Computed values

According to HSE06 hybrid DFT, fluorite-type nickel disilicide (+2.25% biaxial (110) strain at constant perpendicular cell length) has a frequency of the lowest Γ-point optical mode (negative values denote imaginary frequencies) of 272.4 cm^-1.

At the r2SCAN meta-GGA level, MgPt$_{5}$As in P4/mmm, #123 shows a frequency of the lowest Γ-point optical mode (negative values denote imaginary frequencies) of 72.58 cm^-1.